{"formula": "the W adatom on Si/W-terminated C11b WSi2(103)", "case": "ideal cut", "xc": "PBEsol + transition-state theory with r2SCAN vibrations", "remark": "the same calculation in r2SCAN missed its lab check on pure metals' adatoms; its lowest form is W on Si's site plus Si adatom; this ideal face wouldn't be stable in equilibrium; may not be converged with the cell's size", "log10 of the surface mass-transport diffusivity δD in cm³/s at 100 °C (along [010], stoichiometric crystal)": -40.7, "log10 of the surface mass-transport diffusivity δD in cm³/s at 300 °C (along [010], stoichiometric crystal)": -29.7, "log10 of the surface mass-transport diffusivity δD in cm³/s at 400 °C (along [010], stoichiometric crystal)": -26.7}